First-principles data

At the HISS level, K2MnHgCl6 (110) (space group #2) (10.8 Å thin film) (remark: not the ground state) shows a largest spin moment on one atom of 4.590 μB.